DFT results

compound  symmetry  case  theory  remark  result
β-N4Si3  P63/m, no. 176  defect pair of a magnesium substitutional on silicon and interstitial oxygen (Mg_Si–O_i), charge -2, atom: O with 1 N at 1.51 Å and 1 Mg at 2.04 Å, part of the defect  r²SCAN  -  net Bader charge on O in the ground state -0.83 e
an O vacancy in amorphous In-Ga-Zn oxide (In:Ga:Zn = 2:1:2)  -  161-atom sample no. 7  DD-PBE0  a learned potential made the glass; not checked against measurements; the highest saddle's energy is only estimated  percolation barrier for migration, referenced to the deepest site, charge +2 1.31 eV
bare W(110)  -  ZrCl4 adsorbed on a full inhibitor layer of butanethiol (bound by BuSH → C4H9* + S* + ½ H2; 2.7 per nm²), less one molecule per cell,, 1.48 nm² cell, gas at 10 Pa  transition-state theory on optB88-vdW//r²SCAN+rVV10  not checked against measurements; with estimated vibrations  log₁₀ of the equilibrium fractional surface coverage of the undissociated molecule at 250 °C, reactions excluded 0.0
pair of neutral Sn and Xe atoms in vacuum  -  lowest electronic state found, relative to the separate atoms  scalar-relativistic r²SCAN  not checked against measurements  interaction energy at a separation of 2.4 Å 1.765 eV; interaction energy at a separation of 2.6 Å 0.684 eV; interaction energy at a separation of 2.8 Å 0.176 eV; interaction energy at a separation of 3 Å -0.042 eV; interaction energy at a separation of 3.25 Å -0.125 eV
reduced-density amorphous InGaZnO4 (ρ = 5.24 g cm⁻³)  -  O atom (bonded to 2 In and 2 Zn; 3.19 Å from the defect) at an O vacancy holding one H (charge -1; as H on metal; the missing O was bonded to 2 In and 2 Zn; nearest metals Zn at 2.1 Å, In at 2.2 Å, In at 2.3 Å, Zn at 2.3 Å and Ga at 3.4 Å)  HSE06 on r²SCAN geometries  such values missed their lab check; a learned potential made the glass; it may ionize in a larger cell; metals trap two of the electrons, and in HSE06 such forms are almost never as stable as charge +1; the sign means little, as η is near 1  ¹⁷O QCC (C_Q) -2.05 MHz
interstitial O in non-crystalline In-Ga oxide of metal ratio In:Ga = 3:1  -  at a site where it rests at charge 0 as a peroxide ion, with O bonded to In at 2.12 Å, In at 2.13 Å, In at 2.63 Å, and O bonded to In at 2.16 Å, In at 2.41 Å, In at 2.54 Å  r²SCAN  a learned potential made the glass; not checked against measurements, and a related check on crystals missed; the RPA puts such levels lower in energy; one site in one model  (-2/0) defect level below the bottom of the conduction band 0.42 eV
a single Ru adatom at a B step (with a triangular microfacet), with Ge in every third site of its edge, of Ru(0001)  -  -  transition-state theory on r²SCAN+rVV10 with PBEsol's prefactor  this method missed its lab check on barriers; the adatom is metastable, as it's lower once it enters or rearranges the surface; the program warned about an electronic state; functionals disagree on its spin; the slab's magnetism may be an artefact; the added element's arrangement is assumed  periphery-diffusion hopping rate per path along the foot of the step at 25 °C 1.2 s⁻¹; periphery-diffusion hopping rate per path along the foot of the step at 100 °C 320 s⁻¹; periphery-diffusion hopping rate per path along the foot of the step at 250 °C 200000 s⁻¹; periphery-diffusion hopping rate per path along the foot of the step at 400 °C 6.9e+06 s⁻¹
thiophene adsorbed on fluorinated monoclinic HfO2(-111), with 18.3 F per nm²  -  coverage 0.76 per nm², intact  r²SCAN+rVV10 in VASP  not checked against measurements; the surface is metastable, as it has a lower form; a bond of the surface opens  E_ads (negative for stable adsorption) -0.66 eV
SiO2(101) (α-cristobalite, 4.9 single silanols/nm²)  -  band of the bend of OH bonded to Hf (mixed with the torsion of OH bonded to Si; Hf-O stretch of OH bonded to Hf; one mode per cell) at the reacting site after the step Hf-O-H* + HfCl4 → Hf-O-HfCl3* + HCl (earlier: HfCl4 binds at O-H and loses Cl as HCl, then H2O replaces the grafted group's Cl with OH, releasing HCl (three times)), 1.6 nm² cell  r²SCAN+rVV10  not checked against measurements; the product may have lower forms  out-of-plane IR intensity per cell 12 km/mol
pair of neutral P and Te atoms in vacuum  -  lowest electronic state found, classical scattering by the repulsive part of the potential, Te striking P at rest, by laboratory energy  scalar-relativistic r²SCAN  not checked against measurements  nuclear contribution to the stopping cross section at 512 eV 699 eV Å²; nuclear contribution to the stopping cross section at 1536 eV 1230 eV Å²; nuclear contribution to the stopping cross section at 5120 eV 2100 eV Å²; nuclear contribution to the stopping cross section at 15359 eV 3000 eV Å²
Ta  Im-3m, no. 229  free-standing 1.52 nm diameter [100] nanowire, 33 atoms per repeat  RPBE on rescaled r²SCAN geometries  this method missed its lab check on elements' work functions  Φ 3.94 eV
amorphous Ru50Ta50 with one Ru atom replaced by Zr  -  mean over sites  r²SCAN  not checked against measurements; a learned potential made the glass; some hops differ from the host atom's; only 2 sites gave a value; sites were chosen for an easy hop of the host's atom  impurity–vacancy binding energy with a neighboring V_Ru (positive values mean attraction) 0.42 eV
a-Y2Si2O7  -  reaction Y-O + HF → Y-F + H-O of one molecule with one Y-O bond, at one 2.26 Å bond picked for a low transition state and for a low product, with the attacked Y bonded to 8 O, and the leaving O to 1 Si and 2 Y at angles of 98° and 141° to the bond  r²SCAN+rVV10  this method missed its lab check on reaction energies; a learned potential made the glass; other bonds change too; the search is unsure in glasses with a metal; the molecule falls apart with no barrier; the attacked bond doesn't fully break  overall reaction energy from the free gas molecule and guest-free glass to the product (negative if downhill) -2.31 eV
pair of neutral Sr and In atoms in vacuum  -  lowest electronic state found, head-on collision, by centre-of-mass energy  scalar-relativistic Hartree-Fock  not checked against measurements  distance of closest approach at 1 eV 2.608 angstrom; distance of closest approach at 3 eV 2.297 angstrom; distance of closest approach at 10 eV 1.908 angstrom; distance of closest approach at 30 eV 1.557 angstrom; distance of closest approach at 100 eV 1.208 angstrom; distance of closest approach at 300 eV 0.936 angstrom
(111) surface of silicon with every outermost atom terminated by a single hydrogen atom  -  etch step (*Si)Si(OH)3 + H2O(g) + H2O(g) → *SiH + H2O(g) + Si(OH)4(g) (H2O breaking the last Si-Si back bond, with a second H2O as the proton's relay; once the site has reacted with 2 H2O), 1.15 nm² cell  rev-vdW-DF2//r²SCAN+rVV10  r2SCAN+rVV10 missed its lab check on barriers  activation barrier (from an intermediate) 1.29 eV; TS energy relative to isolated reactants 0.18 eV
(Li, In)-codoped w-ZnO with Li on 4.17% and In on 4.17% of cation sites  -  stress-free, one quasi-random Zn44Li2In2O48 cell  r²SCAN+rVV10  -  mean atomic charge of Zn from Bader analysis 1.29 e; mean atomic charge of Li from Bader analysis 0.89 e; mean atomic charge of In from Bader analysis 1.83 e; mean atomic charge of O from Bader analysis -1.29 e
polar Pca2₁ HfO2 containing Be on 3.12% of cation sites together with compensating O-site vacancies on 1.56% of O sites  -  stress-free, one quasi-random Hf31BeO63 cell, uniform polarization reversal with oxygen crossing the cation planes, through Pbcm  HSE06 on r²SCAN+rVV10 geometries  -  calculated E_gap (at the transition state) 4.89 eV
Si at the Σ5 [001] symmetric tilt grain boundary with (210) boundary plane in fcc Ir  -  substituting for Ir, 1.21 solute atoms per nm²  PBEsol with spin–orbit coupling + Landauer transport  the same calculation in r2SCAN missed its lab check on pure metals' clean boundaries; may not be converged  change in specific resistance relative to the clean grain boundary 0.102 fΩ m²; resistance–area product (RA) 0.598 fΩ m²; mean reflection coefficient for electrons 53.9 %; Landauer–Büttiker conductance per unit area 0.9013 ×10¹⁵ S/m²
one molybdenum atom incorporated on the silicon sublattice of NiSi at 2.5 Å below the Ni/Si-terminated (111) face  -  axes b < a < c  rev-vdW-DF2  this method missed its lab check on pure metals; a whole plane shifted sideways, so it may depend on the slab's size  substitution energy of Mo for Si relative to bulk Mo and bulk Si 2.23 eV; seg. energy (ref. like site at depth 4.9 Å, negative favors this site) -0.45 eV
wurtzite AlN with 16.7% Lu on the cation sublattice  -  (0001) film at -2% biaxial strain, one quasi-random Al40Lu8N48 cell, single domain  GGA-PBEsol  the same calculation in r2SCAN+rVV10 missed its lab check  piezoelectric modulus d33,f of a laterally clamped film along the surface normal 4.48 pm/V
monoclinic HfO2(010) between TiN(001) electrodes with 3.7 more O per nm²  -  Hf atom (bonded to 5 O at 1.97 to 2.29 Å and 1 F at 2.10 Å; bonded to the added F; 3.0 Å into the monoclinic HfO2(010) from the electrode's outer plane) at interstitial F (2.6 Å into the monoclinic HfO2(010) from the electrode's outer plane) in a stack  r²SCAN ΔSCF  atoms' shifts narrowly missed their lab check; one small model of the interface; includes a wider rearrangement of the stack; the frozen core made Hf's shifts 21% too large in test molecules  Hf 4f CLS vs. the same atom with the defect absent -0.21 eV
bare (110) face of RuAl  -  surface Ru atom (bonded to 6 Al and 4 Ru, and to F of the adsorbate; level with the adsorbate-free surface's top heavy atom) beside reacted CF (split into C (on Al and Ru) and F (on Al and Ru)), coverage 1.00 per nm²  r²SCAN+rVV10  other products may be lower  smallest bond length d(Ru–Al) 2.49 angstrom; max. Ru-Al bond distance 2.70 angstrom; shortest Ru–Ru bond length 2.87 angstrom; maximum bond distance r_max(Ru–Ru) 3.01 angstrom; substrate–adsorbate bond distance d(Ru–F) 2.43 angstrom
CH4* → CH3* + H* on the Si-terminated (10-11) surface of hexagonal MoSi2  -  -  harmonic transition-state theory on optB88-vdW//rev-vdW-DF2  the same calculation in rev-vdW-DF2 missed its lab check on barriers  log10 of the forward rate coefficient in s⁻¹ at 200 °C -5.1; log10 of the forward rate coefficient in s⁻¹ at 300 °C -2.5; log10 of the forward rate coefficient in s⁻¹ at 400 °C -0.6; log10 of the reverse rate coefficient in s⁻¹ per surface site at 300 °C, for unit coverages of the reacting species -2.7; log₁₀ of the surface reaction probability per collision from the gas phase at 300 °C -13.5
a Si dangling bond (backed by three N) near the interface of Si3N4 on the polar faces of GaN  -  5.1 Å into the amorphous Si3N4 from interface 2, the N face, (000-1), of GaN against Si3N4, total charge 0, reaction: Si• + HF → Si-F + H  LC-ωPBE  one path at one site in one model; not checked against measurements  energy of the reaction-path end point relative to the neutral dangling bond and HF at infinite separation -0.51 eV; reaction energy for infinitely separated reactants and products -0.72 eV